Simulation summary

* TlC$_4$O$_2$F$_2$ (P$\bar{1}$), ε = +1.5% along [010], all other strain components zero: r²SCAN average nearest-neighbor distance 1.484 Å, minimum first-shell coordination distance d$_{min}$ of Tl 2.785 Å, d$_{max}$ from Tl to its first coordination shell 3.302 Å
* L12 Co$_3$Ta, ε = +3% along [111], all other strain components zero: r²SCAN average nearest-neighbor distance 2.547 Å, minimum first-shell coordination distance d$_{min}$ of Ta 2.547 Å, d$_{max}$ from Ta to its first coordination shell 2.599 Å
* AlAgSe$_2$ (Pna2$_1$), lattice fixed to that of AgAlS$_2$: HSE average nearest-neighbor distance 2.364 Å, avg. NN distance at the Se site (4 neighbors) 2.446 Å
* wurtzite CdTe (P6$_3$mc), [0001]–[11$\bar{2}$0] shear strain: +4.5%: HSE average nearest-neighbor distance 2.835 Å, minimum first-shell coordination distance d$_{min}$ of Te 2.835 Å, d$_{max}$ from Te to its first coordination shell 2.848 Å
* Zn$_6$Sc$_2$Ca (P6/mmm), lattice fixed to that of CaLa$_2$Zn$_6$: GGA-PBEsol average nearest-neighbor distance 2.734 Å, avg. NN distance at the Sc site (12 neighbors) 3.158 Å
* TiSn2NbSe8 (P3m1), on the lattice of TiSn2NbS8: r2SCAN+D3(BJ) average nearest-neighbor distance 2.592 Å, avg. NN distance at the Se site (3 neighbors) 2.592 Å
* Al$_4$Ni$_2$PtW (R3m), ε = +2.25% along [11$\bar{2}$0], all other strain components zero: r²SCAN average nearest-neighbor distance 2.522 Å, minimum first-shell coordination distance d$_{min}$ of W 2.597 Å, d$_{max}$ from W to its first coordination shell 3.064 Å
* gamma′-AlNi$_3$, (001) in-plane biaxial strain of +2%, no out-of-plane cell relaxation: GGA-PBEsol average nearest-neighbor distance 2.513 Å, minimum first-shell coordination distance d$_{min}$ of Al 2.513 Å, d$_{max}$ from Al to its first coordination shell 2.538 Å